Calculated properties

PBEsol gives rhombohedral AlBN₂ (space group R3m) (at 15 GPa) a calculated Eg^dir of 3.559 eV.